Computed values

crystal, system, method, remark, result
"free-standing HfO2 slab (parent phase: polar orthorhombic Pca21, orientation: (110), cation layers: 8)", "polar c axis, coverage of 4 H2O per 36 Å² on each face", r²SCAN+rVV10, not checked against measurements, average metal–OH bond length of surface μ_3-OH 2.25 Å; average Bader charge on surface OH groups coordinated to 3 metal atoms -0.69 e; mean net charge (Bader) on surface H2O with no bonded cation neighbours 0.00 e; mean H2O–cation bond distance for surface H2O with 1 cation neighbour 2.23 Å; average q_Bader of surface H2O bound to 1 cation -0.01 e
"m-Hf0.5Zr0.5O2 (011) slab in vacuum (P21/c, 8 cation layers)", "alternating Hf and Zr planes, 5 H2O adsorbed per 38 Å² cell on each surface", r²SCAN+rVV10, not checked against measurements, average metal–OH bond length of surface μ_3-OH 2.26 Å; average Bader charge on surface OH groups coordinated to 3 metal atoms -0.70 e; mean net charge (Bader) on surface H2O with no bonded cation neighbours -0.02 e; mean H2O–cation bond distance for surface H2O with 1 cation neighbour 2.28 Å; average q_Bader of surface H2O bound to 1 cation -0.01 e
"free-standing ZrO2 slab (parent phase: polar orthorhombic Pca21, orientation: (110), cation layers: 8)", "polar c axis, coverage of 2 H2O per 37 Å² on each face", r²SCAN+rVV10, not checked against measurements, average metal–OH bond length of surface μ_3-OH 2.28 Å; average Bader charge on surface OH groups coordinated to 3 metal atoms -0.70 e
"a free-standing (01-12) film of 8 cation layers cut from α (corundum, R-3c) Al2O3", "indexed on a 4.8 × 4.8 × 13.0 Å cell, with 2 H2O taken up on each face per 24 Å² cell", r²SCAN+rVV10, not checked against measurements, average metal–OH bond length of surface μ_3-OH 1.96 Å; average Bader charge on surface OH groups coordinated to 3 metal atoms -0.88 e; mean H2O–cation bond distance for surface H2O with 1 cation neighbour 1.91 Å; average q_Bader of surface H2O bound to 1 cation -0.08 e
free-standing (0001) film of 4 cation layers cut from hexagonal (P-3m1) La2O3, "2×2 slab supercell, top and bottom each binding 5 H2O per 53 Å² cell, (hkl) in the 3.9 × 3.9 × 6.1 Å setting", r²SCAN+rVV10, "not checked against measurements; the film left that phase as it relaxed, and what it became depends on the search; the phase may yet survive in DFT", mean bond length of OH bound to 3 cations (inside the film) 2.58 Å; mean Bader charge of OH bound to 3 cations (inside the film) -0.79 e; mean bond length of OH bound to 4 cations (inside the film) 2.69 Å; mean Bader charge of OH bound to 4 cations (inside the film) -0.79 e
"free-standing α-Ga2O3(11-20) slab (corundum, R-3c) with 6 cation layers", "indices for (a, b, c) = (5.0, 5.0, 13.4) Å, 4 H2O(ads) per 39 Å² on each side", r²SCAN+rVV10, not checked against measurements; some molecules are loosely bound and turn easily; sensitive to the arrangement of H, mean bond distance of OH bridging 3 cations on the side with the lower vacuum level 2.05 Å; ⟨q_Bader⟩ for OH coordinated by 3 cations on the lower-E_vac surface -0.67 e; mean Bader charge of H2O bound to no cations (at the face with the lower vacuum level) 0.01 e
6-cation-layer free-standing (10-10) slab of hexagonal wurtzite ZnO (P63mc), "2×1 slab model with a 34 Å² cross section, 1 H2O added to each of its two faces", r²SCAN+rVV10, not checked against measurements, average metal–OH bond length of surface μ_3-OH 2.00 Å; average Bader charge on surface OH groups coordinated to 3 metal atoms -0.63 e